Simulation summary

* amorphous 76.6SiO2–14.3Al2O3–9.1TiO2 (mol%): r2SCAN with HSE06's shift (remark: a learned potential made the glass) computed Tauc gap 4.43 eV, refractive index at 633 nm 1.537
* amorphous 60GeO2–17.6Nb2O5–22.4SiO2 (mol%): r2SCAN with HSE06's shift (remark: a learned potential made the glass) computed Tauc gap 4.88 eV, refractive index at 633 nm 1.736